Computed values

ZrRu2(20-21) surface (P6_3/mmc) by r2SCAN -> surface energy σ 2.57 J/m2
UFe5Si3 (P4/mmm) by r2SCAN -> cohesive energy 5.06 eV atom⁻¹